{"formula": "Pd2PtHf", "sg": "No. 123", "xc": "BEEF-vdW", "atomic volume [Å³ per atom]": 16}